formula; space group; system; method; remark; result
gold; I4/mmm, No. 139; (100) face, 8.5 Å thick layer; LDA; -; mean density of states in a window of roughly ±0.2 eV centred on EF 0.306 states/eV per atom
W2Ti; Fmmm, No. 69; (100) face, 6.3 Å thick layer; GGA-PBE; -; mean density of states in a window of roughly ±0.2 eV centred on EF 1.316 states/eV per atom
ruthenium metal; -; (10-10) slab, approximately 12 Å thick, with Fe on the outermost Ru sites; PW91; -; "mean density of states in a window of roughly ±0.2 eV centred on EF 1.182 states/eV per atom; spin polarization ratio near the Fermi energy -14.45 %; maximum local spin moment 2.671 Bohr magnetons"
α-VSr2O4; -; (001) face, 18.9 Å thick layer; r²SCAN; -; "mean density of states in a window of roughly ±0.2 eV centred on EF 0.322 states/eV per atom; spin polarization ratio near the Fermi energy 98.08 %; maximum local spin moment 1.015 Bohr magnetons"
Hf2CN; Pmmn, No. 59; (010) face, 6.9 Å thick layer; r²SCAN; -; mean density of states in a window of roughly ±0.2 eV centred on EF 0.225 states/eV per atom
rhodium monosilicide; -; (010) slab, approximately 9 Å thick, with Ni on the outermost Rh sites; LDA; -; mean density of states in a window of roughly ±0.2 eV centred on EF 0.334 states/eV per atom
tantalum(V) oxide; -; (010) slab, approximately 13 Å thick, with Se on the outermost O sites; GGA-PBEsol; doubtful: the cell's symmetry or starting geometry may have kept it from a lower structure; mean density of states in a window of roughly ±0.2 eV centred on EF 0.375 states/eV per atom
dhcp copper; -; -; LDA; -; "mean density of states in a window of roughly ±0.2 eV centred on EF 0.309 states/eV per atom; mean Fermi velocity ⟨vF⟩ 9.935 10⁵ m/s"